DFT results

r2SCAN meta-GGA gives rhombohedral Fe (space group R-3m, No. 166) a mean Fe Bader volume of 12.2 Å³.
r2SCAN meta-GGA gives Co2Rh2Pt (space group C2/m) a mean Co Bader volume of 10.3 Å³, a mean Rh Bader volume of 14.3 Å³ and a mean Pt Bader volume of 16.7 Å³.
r2SCAN meta-GGA predicts that orthorhombic Sc4NiC2 (space group Cmcm, No. 63) has a mean Sc Bader volume of 11.2 Å³, a mean Ni Bader volume of 26.9 Å³ and a mean C Bader volume of 18.7 Å³.
r2SCAN+rVV10 gives rhombohedral Bi2S3 (space group R-3c, No. 167) a mean Bi Bader volume of 22.8 Å³ and a mean S Bader volume of 30.4 Å³.
r2SCAN meta-GGA predicts that monoclinic Rh3Zn8 (space group C2/m, No. 12) has a mean Rh Bader volume of 17.5 Å³ and a mean Zn Bader volume of 12.0 Å³.
r2SCAN+rVV10 predicts that monoclinic BaPt2Sb2 (space group C2/m, No. 12) has a mean Ba Bader volume of 26.3 Å³, a mean Pt Bader volume of 24.3 Å³ and a mean Sb Bader volume of 25.4 Å³.
r2SCAN meta-GGA gives tetragonal NiAuIn4 (space group P4/mmm, No. 123) a mean Ni Bader volume of 16.5 Å³, a mean Au Bader volume of 26.1 Å³ and a mean In Bader volume of 21.6 Å³.
r2SCAN meta-GGA gives tetragonal Y3Ru2Pd (space group P4/mmm, No. 123) a mean Y Bader volume of 14.7 Å³, a mean Ru Bader volume of 25.5 Å³ and a mean Pd Bader volume of 25.5 Å³.
r2SCAN meta-GGA gives Pd2P2O7 (space group C2/c) a mean Pd Bader volume of 17.3 Å³, a mean P Bader volume of 2.8 Å³ and a mean O Bader volume of 14.2 Å³.
r2SCAN+rVV10 gives orthorhombic Ba2InCrTe5 (space group Cmc2_1, No. 36) a mean Ba Bader volume of 28.6 Å³, a mean In Bader volume of 23.3 Å³, a mean Cr Bader volume of 13.8 Å³ and a mean Te Bader volume of 43.0 Å³.
r2SCAN+U predicts that La2MoO5 (space group P4/m) has a mean La Bader volume of 18.9 Å³, a mean Mo Bader volume of 11.9 Å³ and a mean O Bader volume of 14.6 Å³.
r2SCAN+rVV10 predicts that triclinic ZnInGaTe3S (space group P1, No. 1) has a mean Zn Bader volume of 16.2 Å³, a mean In Bader volume of 22.8 Å³, a mean Ga Bader volume of 16.6 Å³, a mean Te Bader volume of 40.2 Å³ and a mean S Bader volume of 30.5 Å³.
r2SCAN meta-GGA gives monoclinic La2AgAl2 (space group C2/m, No. 12) a mean La Bader volume of 26.2 Å³, a mean Ag Bader volume of 28.2 Å³ and a mean Al Bader volume of 25.2 Å³.
r2SCAN+rVV10 gives C11H11Cl2N3O3 (space group P-1) a mean C Bader volume of 8.2 Å³, a mean H Bader volume of 5.5 Å³, a mean O Bader volume of 18.1 Å³, a mean N Bader volume of 12.5 Å³ and a mean Cl Bader volume of 29.0 Å³.
r2SCAN meta-GGA predicts that orthorhombic Ca7HfN6 (space group Ibam, No. 72) has a mean Ca Bader volume of 13.9 Å³, a mean Hf Bader volume of 13.1 Å³ and a mean N Bader volume of 21.6 Å³.
r2SCAN meta-GGA gives Y3Zn9Ga2 (space group Immm) a mean Y Bader volume of 16.0 Å³, a mean Zn Bader volume of 17.9 Å³ and a mean Ga Bader volume of 19.2 Å³.
r2SCAN meta-GGA gives cubic Mg16TaAl12 (space group I-43m, No. 217) a mean Mg Bader volume of 7.9 Å³, a mean Ta Bader volume of 24.9 Å³ and a mean Al Bader volume of 33.7 Å³.
r2SCAN+rVV10 gives EuAl2Cl8 (space group P2/c) a mean Eu Bader volume of 20.2 Å³, a mean Al Bader volume of 4.5 Å³ and a mean Cl Bader volume of 32.7 Å³.
r2SCAN meta-GGA gives orthorhombic Sc3RuGa2AlGe2 (space group Amm2, No. 38) a mean Sc Bader volume of 11.5 Å³, a mean Ru Bader volume of 26.0 Å³, a mean Ga Bader volume of 16.9 Å³, a mean Al Bader volume of 8.8 Å³ and a mean Ge Bader volume of 26.5 Å³.
r2SCAN+rVV10 predicts that cubic Rb2NaAlCl6 (space group Fm-3m, No. 225) has a mean Rb Bader volume of 27.5 Å³, a mean Na Bader volume of 8.4 Å³, a mean Al Bader volume of 4.1 Å³ and a mean Cl Bader volume of 30.6 Å³.
r2SCAN meta-GGA predicts that orthorhombic Hf6MnRu5 (space group Immm, No. 71) has a mean Hf Bader volume of 13.0 Å³, a mean Mn Bader volume of 16.1 Å³ and a mean Ru Bader volume of 21.1 Å³.
r2SCAN meta-GGA gives cubic GaW4S8 (space group F-43m, No. 216) a mean Ga Bader volume of 12.6 Å³, a mean W Bader volume of 13.2 Å³ and a mean S Bader volume of 20.9 Å³.
r2SCAN+rVV10 predicts that monoclinic C18H14Cl2CoN2 (space group P2/c, No. 13) has a mean N Bader volume of 13.2 Å³, a mean H Bader volume of 5.8 Å³, a mean Co Bader volume of 11.9 Å³, a mean C Bader volume of 10.5 Å³ and a mean Cl Bader volume of 33.3 Å³.
r2SCAN meta-GGA gives tetragonal Sc2MgBi (space group P4/mmm, No. 123) a mean Sc Bader volume of 16.3 Å³, a mean Mg Bader volume of 22.6 Å³ and a mean Bi Bader volume of 39.9 Å³.